First-principles data

uncovered (111) face of rhodium, surface Rh atom (bonded to H and 9 Rh; level with the adsorbate-free surface's top heavy atom; one of 3 alike) beside adsorbed atomic H, surface coverage 1.01 nm⁻² | RPBE ΔSCF on r2SCAN+rVV10 geometries | core-level Rh 3d5/2 binding energy (from the Fermi level, calibrated to one measured line) 306.80 eV | core-level Rh 3d5/2 binding-energy shift (relative to the substrate's own line) -0.42 eV